Calculated properties

AsPd$_5$Pt (P4/mmm); GGA-PBEsol; elastic modulus C$_{33}$: 263.9 GPa; elastic modulus C$_{44}$: 66.58 GPa; ν$_H$: 0.365; polycrystalline P-wave velocity: 4.685 km/s; isotropic aggregate V$_S$: 2.159 km/s; Θ$_D$ (elastic): 291.6 K
GaMnTi (I4mm); r²SCAN; elastic modulus C$_{33}$: 227.4 GPa; elastic modulus C$_{44}$: 104.2 GPa; ν$_H$: 0.271; polycrystalline P-wave velocity: 6.437 km/s; isotropic aggregate V$_S$: 3.607 km/s; Θ$_D$ (elastic): 501.5 K
Hf4SnC2As (P-6m2); GGA-PBEsol; elastic modulus C$_{33}$: 302.6 GPa; elastic modulus C$_{44}$: 123.5 GPa; ν$_H$: 0.231; polycrystalline P-wave velocity: 5.057 km/s; isotropic aggregate V$_S$: 2.991 km/s; Θ$_D$ (elastic): 389.7 K
TiSn2S3Se3 (P3m1); rVV10; elastic modulus C$_{33}$: 35.87 GPa; elastic modulus C$_{44}$: 8.35 GPa; ν$_H$: 0.281
RhRuTa (P6$_3$/mmc); GGA-PBEsol; elastic modulus C$_{33}$: 505.9 GPa; elastic modulus C$_{44}$: 50.17 GPa; ν$_H$: 0.350; polycrystalline P-wave velocity: 5.269 km/s; isotropic aggregate V$_S$: 2.529 km/s; Θ$_D$ (elastic): 344.5 K
Ge$_2$IrLaSn (I4mm); rev-vdW-DF2; elastic modulus C$_{33}$: 140.4 GPa; elastic modulus C$_{44}$: 22.53 GPa; ν$_H$: 0.340; polycrystalline P-wave velocity: 3.931 km/s; isotropic aggregate V$_S$: 1.935 km/s; Θ$_D$ (elastic): 228.9 K
VTi3C4 (I4/mmm); GGA-PBEsol; elastic modulus C$_{33}$: 594.8 GPa; elastic modulus C$_{44}$: 185.7 GPa; ν$_H$: 0.210; polycrystalline P-wave velocity: 10.26 km/s; isotropic aggregate V$_S$: 6.220 km/s; Θ$_D$ (elastic): 964.0 K
RhW$_4$ (I4/m); GGA-PBEsol; elastic modulus C$_{33}$: 401.1 GPa; elastic modulus C$_{44}$: 124.4 GPa; orientationally averaged unscreened plasma frequency: 5.066 eV; ω$_p$ (basal plane): 4.995 eV; Drude plasma frequency for light polarized along c: 5.205 eV; direction-averaged ρλ: 8.257 10⁻¹⁶ Ω m²
BiNOTh$_2$ (P3m1); GGA-PBEsol; elastic modulus C$_{33}$: 177.6 GPa; elastic modulus C$_{44}$: 74.79 GPa; ν$_H$: 0.300; polycrystalline P-wave velocity: 4.141 km/s; isotropic aggregate V$_S$: 2.213 km/s; Θ$_D$ (elastic): 264.8 K
K2PdCl4 (P4/mmm); GGA-PBEsol; elastic modulus C$_{33}$: 24.39 GPa; elastic modulus C$_{44}$: 7.46 GPa; ν$_H$: 0.255; polycrystalline P-wave velocity: 3.043 km/s; isotropic aggregate V$_S$: 1.746 km/s; Θ$_D$ (elastic): 188.9 K
Al$_2$In$_3$Ti$_3$ (P-62m); GGA-PBEsol; elastic modulus C$_{33}$: 182.5 GPa; elastic modulus C$_{44}$: 95.17 GPa; ν$_H$: 0.225; polycrystalline P-wave velocity: 5.542 km/s; isotropic aggregate V$_S$: 3.302 km/s; Θ$_D$ (elastic): 414.4 K
Ag$_2$Al$_3$Ni (P4/mmm); GGA-PBEsol; elastic modulus C$_{33}$: 134.4 GPa; elastic modulus C$_{44}$: 60.98 GPa; orientationally averaged unscreened plasma frequency: 6.202 eV; ω$_p$ (basal plane): 6.462 eV; Drude plasma frequency for light polarized along c: 5.646 eV; direction-averaged ρλ: 14.01 10⁻¹⁶ Ω m²
Cd$_2$GaIn$_3$O$_8$ (R-3m); GGA-PBEsol; elastic modulus C$_{33}$: 219.8 GPa; elastic modulus C$_{44}$: 43.42 GPa; ν$_H$: 0.351; polycrystalline P-wave velocity: 5.524 km/s; isotropic aggregate V$_S$: 2.650 km/s; Θ$_D$ (elastic): 375.1 K
YZrB4 (P6/mmm), 1 + 1 superlattice; HSE; elastic modulus C$_{33}$: 406.9 GPa; elastic modulus C$_{44}$: 217.7 GPa; ν$_H$: 0.121; polycrystalline P-wave velocity: 9.329 km/s; isotropic aggregate V$_S$: 6.125 km/s; Θ$_D$ (elastic): 897.8 K
BaO$_6$Os$_2$ (P-31m); GGA-PBEsol; elastic modulus C$_{33}$: 90.43 GPa; elastic modulus C$_{44}$: 32.75 GPa; ν$_H$: 0.358; polycrystalline P-wave velocity: 4.279 km/s; isotropic aggregate V$_S$: 2.010 km/s; Θ$_D$ (elastic): 273.8 K
BaPbSe$_2$ (P4/mmm); WC; elastic modulus C$_{33}$: 117.7 GPa; elastic modulus C$_{44}$: 12.38 GPa; ν$_H$: 0.285; polycrystalline P-wave velocity: 3.502 km/s; isotropic aggregate V$_S$: 1.919 km/s; Θ$_D$ (elastic): 200.2 K
Ag$_2$InMgZr$_8$ (I4/mmm); GGA-PBEsol (remark: doubtful: it relaxed to a cell whose proportions differ from the given one's by over 8%); elastic modulus C$_{33}$: 104.7 GPa; elastic modulus C$_{44}$: 53.91 GPa; ν$_H$: 0.359; polycrystalline P-wave velocity: 4.203 km/s; isotropic aggregate V$_S$: 1.970 km/s; Θ$_D$ (elastic): 239.1 K
Hf2GaBi3 (P-4m2); GGA-PBEsol; elastic modulus C$_{33}$: 168.9 GPa; elastic modulus C$_{44}$: 50.15 GPa; ν$_H$: 0.245; polycrystalline P-wave velocity: 3.592 km/s; isotropic aggregate V$_S$: 2.087 km/s; Θ$_D$ (elastic): 240.8 K
GeHfO$_4$ (I-4m2); GGA-PBEsol; elastic modulus C$_{33}$: 261.4 GPa; elastic modulus C$_{44}$: 44.91 GPa; ν$_H$: 0.354; polycrystalline P-wave velocity: 6.110 km/s; isotropic aggregate V$_S$: 2.903 km/s; Θ$_D$ (elastic): 421.2 K
Sr4N2HCl (R-3m); GGA-PBEsol; elastic modulus C$_{33}$: 74.89 GPa; elastic modulus C$_{44}$: 27.78 GPa; ν$_H$: 0.230; polycrystalline P-wave velocity: 4.665 km/s; isotropic aggregate V$_S$: 2.761 km/s; Θ$_D$ (elastic): 331.4 K
Ge$_2$O$_6$Ti (P-31m); LDA; elastic modulus C$_{33}$: 334.0 GPa; elastic modulus C$_{44}$: 179.8 GPa; ν$_H$: 0.259; polycrystalline P-wave velocity: 8.837 km/s; isotropic aggregate V$_S$: 5.043 km/s; Θ$_D$ (elastic): 787.6 K
GePb10C (P3m1); GGA-PBEsol; elastic modulus C$_{33}$: 58.38 GPa; elastic modulus C$_{44}$: 8.64 GPa; ν$_H$: 0.403; polycrystalline P-wave velocity: 2.261 km/s; isotropic aggregate V$_S$: 0.910 km/s; Θ$_D$ (elastic): 93.37 K
CaMg2Sb2O8 (P-3); HSE; elastic modulus C$_{33}$: 108.5 GPa; elastic modulus C$_{44}$: 14.47 GPa; ν$_H$: 0.358; polycrystalline P-wave velocity: 5.333 km/s; isotropic aggregate V$_S$: 2.504 km/s; Θ$_D$ (elastic): 331.7 K
OsSiZr (P-62m); GGA-PBEsol; elastic modulus C$_{33}$: 299.8 GPa; elastic modulus C$_{44}$: 136.7 GPa; ν$_H$: 0.277; polycrystalline P-wave velocity: 5.939 km/s; isotropic aggregate V$_S$: 3.298 km/s; Θ$_D$ (elastic): 437.0 K